Crystal  Symmetry  Functional  Energy of formation [eV per atom]
RaZnBi₂  I4/mmm  r²SCAN+rVV10  -0.6
LiLu₂NbO₆  Pmn2₁  r2SCAN  -3.3
Na₂Ir₄CdGe₃  P4mm  r2SCAN  -0.2
Bi₂MgHfO₆  R3  r2SCAN  -2.4